Calculated properties

According to r2SCAN meta-GGA, IrZn₂Ga [P6₃/mmc] has a mean interband ε2 from 800 to 2500 nm of 25.

According to r2SCAN meta-GGA, YbGaGe [P63/mmc] has a mean interband ε2 from 800 to 2500 nm of 24.

According to r2SCAN meta-GGA, HfTi₂Ru [Immm] has a mean interband ε2 from 800 to 2500 nm of 31.

According to r2SCAN meta-GGA, Sr₂Pt₂Ag [Immm] has a mean interband ε2 from 800 to 2500 nm of 15.

According to r2SCAN meta-GGA, Ba₂Mg₄InGa₃ [P4̄m2] has a mean interband ε2 from 800 to 2500 nm of 26.

At the r2SCAN meta-GGA level, BaAgIn₂Sn [Imm2] shows a mean interband ε2 from 800 to 2500 nm of 25.

According to r2SCAN meta-GGA, V₈N [P4₂/mnm] has a mean interband ε2 from 800 to 2500 nm of 43.

According to r2SCAN meta-GGA, SrZnGa [Imm2] has a mean interband ε2 from 800 to 2500 nm of 28.

According to r2SCAN meta-GGA, Sc₂VAl₃ [R3̄m] has a mean interband ε2 from 800 to 2500 nm of 30.

According to r2SCAN meta-GGA, Y₂RhIn [P4/mmm] has a mean interband ε2 from 800 to 2500 nm of 29.

At the r2SCAN meta-GGA level, Pd₁₄InTe [P4/mmm] shows a mean interband ε2 from 800 to 2500 nm of 54.

At the r2SCAN meta-GGA level, Sc₄NiAg₃ [P4/mmm] shows a mean interband ε2 from 800 to 2500 nm of 13.

At the r2SCAN meta-GGA level, TiW [P2₁/m] shows a mean interband ε2 from 800 to 2500 nm of 44.

At the r2SCAN meta-GGA level, V₂MnCoIr₂Al₂ [P4̄m2] shows a mean interband ε2 from 800 to 2500 nm of 32.

At the r2SCAN meta-GGA level, TaPd₆Au [P4/mmm] shows a mean interband ε2 from 800 to 2500 nm of 22.

According to r2SCAN meta-GGA, Y₃MgAl₂ [P3̄m1] has a mean interband ε2 from 800 to 2500 nm of 19.

At the r2SCAN meta-GGA level, HfNbC [Pmn2₁] shows a mean interband ε2 from 800 to 2500 nm of 25.

According to r2SCAN meta-GGA, Ag₇Zn₂Ga₂ [Imm2] has a mean interband ε2 from 800 to 2500 nm of 45.

At the r2SCAN meta-GGA level, Cu₃Au₈Al₂ [Cmmm] shows a mean interband ε2 from 800 to 2500 nm of 35.

According to r2SCAN+rVV10, MgZrSb2 [Imm2] has a mean interband ε2 from 800 to 2500 nm of 22.

According to r2SCAN meta-GGA, Sc₂TiInN [P4/mmm] has a mean interband ε2 from 800 to 2500 nm of 16.

At the r2SCAN meta-GGA level, Sc₆C₂Bi₃ [I4/mmm] shows a mean interband ε2 from 800 to 2500 nm of 15.

According to r2SCAN meta-GGA, Ti₄RhIr [C2/m] has a mean interband ε2 from 800 to 2500 nm of 43.

According to r2SCAN meta-GGA, V₃CoRu₂ [P4/mmm] has a mean interband ε2 from 800 to 2500 nm of 40.

At the r2SCAN meta-GGA level, Ba₂GaGe₃ [Fmmm] shows a mean interband ε2 from 800 to 2500 nm of 22.

At the r2SCAN meta-GGA level, CaLa₂HfP₄ [P2/m] shows a mean interband ε2 from 800 to 2500 nm of 10.

According to r2SCAN+rVV10, Ba₂RhCuSb₂ [P6̄m2] has a mean interband ε2 from 800 to 2500 nm of 9.4.

According to r2SCAN meta-GGA, Mg₂Pd₅Ag [Pbam] has a mean interband ε2 from 800 to 2500 nm of 25.

At the r2SCAN meta-GGA level, ZrTiNi2Cu2Al2 [P-4m2] shows a mean interband ε2 from 800 to 2500 nm of 35.

According to r2SCAN meta-GGA, Y2NiAuGa4 [Amm2] has a mean interband ε2 from 800 to 2500 nm of 28.

According to r2SCAN meta-GGA, KNa₂ [P6₃/mmc] has a mean interband ε2 from 800 to 2500 nm of 9.1.

According to r2SCAN meta-GGA, Y₂Pd₆Ge [P3̄m1] has a mean interband ε2 from 800 to 2500 nm of 28.